Within hybrid DFT (HSE06), orthorhombic Al8P5Sb3 [Amm2] is found to have a bulk elastic modulus of 75 GPa. Within PET-OMat-S (machine-learned potential), cubic Ta5Ti3 [Im-3m] is found to have a bulk elastic modulus of 148 GPa. Within MACE-MPA-0 (machine-learned potential), tetragonal GeNbZr [I4/mmm] is found to have a bulk elastic modulus of 151 GPa. Within Tersoff (force field), Si [P43212] is found to have a bulk elastic modulus of 53 GPa. Experimentally, Si (Fd-3m) has a bulk modulus of 98 GPa (isothermal). Within MACE-MPA-0 (machine-learned potential), orthorhombic Al4Cu2NiPt [Fmm2] is found to have a bulk elastic modulus of 151 GPa. Within MACE-MPA-0 (machine-learned potential), monoclinic AlNO8SiY4 [P2_1/c] is found to have a bulk elastic modulus of 132 GPa. rhombohedral Bi2O4Sr3Te2 [R-3m] was studied in HSE06+D3(BJ), where its bulk elastic modulus equals 64 GPa. Within EAM (force field), FePd8 [I4/mmm] is found to have a bulk elastic modulus of 198 GPa.